Calculated properties

Task: estimate the HSE06 result for RbSb(010) (P2$_1$/c, no. 14) (d$_{slab}$ = 10.7 Å).
Answer: theoretical E$_g$ 0.23 eV
When bulk RbSb (phase not stated) is measured, the band gap is 0.88 eV.

Q: What does PBEsol+DMFT give for CrRh (P4/mmm)?
A: The theoretical E$_g$ is 0.00 eV.

Q: What does HSE06 give for SrAlInGe2O8 (P3)?
A: The theoretical E$_g$ is 4.46 eV.

Q: What does HSE06 give for V$_2$MoO$_6$(101) (P4$_2$/mnm, no. 136) (d$_{slab}$ = 8.1 Å)?
A: The theoretical E$_g$ is 0.42 eV.

Q: What does LDA give for Ca4Sb2N (I4/mmm)?
A: The theoretical E$_g$ is 0.00 eV.

Task: estimate the HSE06 result for the (100) surface of Y4SiSe3 (I4/mmm) (14.3 Å film).
Answer: theoretical E$_g$ 0.00 eV

Q: What does HSE06 give for Ta$_8$Au(110) (I4/mmm, no. 139) (d$_{slab}$ = 13.6 Å)?
A: The theoretical E$_g$ is 0.00 eV.

Q: What does BEEF-vdW give for a sheet of Pb5SnSe6 (Amm2) (2 layers)?
A: The theoretical E$_g$ is 1.05 eV.

Task: estimate the MS0 result for RhAl$_3$(11-20) (P6$_3$/mmc, no. 194) (d$_{slab}$ = 8.5 Å).
Answer: theoretical E$_g$ 0.00 eV

Q: What does r2SCAN0 give for Y$_2$Ni$_2$O$_5$ (P4$_2$/m, no. 84)?
A: The theoretical E$_g$ is 4.73 eV.

Q: What does OFR2 give for Ni2PTe2 (P63/mmc)?
A: The theoretical E$_g$ is 0.00 eV.

Q: What does HSE06 give for wurtsalt ZnZrN$_2$(11-20) (d$_{slab}$ = 8.2 Å)?
A: The theoretical E$_g$ is 3.21 eV.